Computed values

At the r2SCAN level, Ir2Mo (Pnma) shows a mean Bader basin volume (Mo) of 12.0 Å³ and a mean Bader basin volume (Ir) of 15.8 Å³.
According to r2SCAN, Ni8In2Bi (P4/mmm) has a mean Bader basin volume (Ni) of 12.6 Å³, a mean Bader basin volume (In) of 14.0 Å³ and a mean Bader basin volume (Bi) of 23.0 Å³.
According to r2SCAN+rVV10, Te6O11Br2 (Cmcm) has a mean Bader basin volume (Te) of 16.2 Å³, a mean Bader basin volume (Br) of 32.2 Å³ and a mean Bader basin volume (O) of 14.0 Å³.
According to r2SCAN, PbZn5Nd2 (Cmcm) has a mean Bader basin volume (Nd) of 21.4 Å³, a mean Bader basin volume (Zn) of 18.2 Å³ and a mean Bader basin volume (Pb) of 33.4 Å³.
At the r2SCAN level, Co2ScSb (Fm-3m) shows a mean Bader basin volume (Sc) of 9.9 Å³, a mean Bader basin volume (Co) of 14.1 Å³ and a mean Bader basin volume (Sb) of 20.8 Å³.
According to r2SCAN, Ga2Pt3Ca (P6/mmm) has a mean Bader basin volume (Ca) of 13.9 Å³, a mean Bader basin volume (Pt) of 22.5 Å³ and a mean Bader basin volume (Ga) of 12.7 Å³.
At the r2SCAN level, Au4VSc (P4/mmm) shows a mean Bader basin volume (Sc) of 10.1 Å³, a mean Bader basin volume (V) of 10.9 Å³ and a mean Bader basin volume (Au) of 21.0 Å³.
At the r2SCAN level, GaRu3Nb2 (P4/mmm) shows a mean Bader basin volume (Nb) of 12.7 Å³, a mean Bader basin volume (Ru) of 17.6 Å³ and a mean Bader basin volume (Ga) of 11.9 Å³.